Formula  Case  Functional  Remark  Result
the reaction Mo((CH3)3CN)2(N(CH3)2)2* → Mo(CH3C(CH2)(CH3)N)((CH3)3CN)(N(CH3)2)2* + H* on Mo(110) precovered with 3.4 N(CH3)2 per nm²  1.75 nm² cell  harmonic transition-state theory on RPBE//rev-vdW-DF2  the layer rearranges into a higher form than its reference, and a lower one may exist; may be too fast, as any rise to the separated fragments isn't counted  common logarithm of the reaction probability per surface collision from the gas phase at 300 °C, layer blocking not included -72.4
reaction AlH3(N(CH3)3)* → AlH3* + N(CH3)3* on Ru(0001) precovered with 13.8 Al per nm²  1.02 nm² of surface per periodic cell  harmonic transition-state theory on r2SCAN+rVV10//rev-vdW-DF2  the same calculation in rev-vdW-DF2 missed its lab check on clean surfaces' barriers; the surface itself rearranges; no saddle, as the path falls straight to the products; may be too fast, as any rise to the separated fragments isn't counted  log10 of the probability of reaction per surface impingement from the gas at 300 °C 0.0
reaction Ir(EtCp)(cod)* → Ir(cyclo[CCH2CH2CHCHCH2CH2CH])(EtCp)* + H* on Ir(111) precovered with 0.6 (EtCp) per nm²  1.61 nm² cell, cod: 1,5-cyclooctadiene  harmonic transition-state theory on RPBE//rev-vdW-DF2  any barrier to entering the layer is left out; may be too fast, as any rise to the separated fragments isn't counted  common logarithm of the reaction probability per surface collision from the gas phase at 300 °C, layer blocking not included -18.4
reaction Rh(C2H4)2(acac)* → Rh(CH3C(O)CHC(CH2)O)(C2H4)2* + H* on Rh(111) precovered with 23.5 B per nm²  1.57 nm² cell, acac: acetylacetonate  harmonic transition-state theory on r2SCAN+rVV10//rev-vdW-DF2  the same calculation in rev-vdW-DF2 missed its lab check on clean surfaces' barriers; the layer has a lower arrangement that the search missed; the search may have missed a lower arrangement of the layer; the slab's lower magnetic state isn't used  log10 of the probability of reaction per surface impingement from the gas at 300 °C -0.1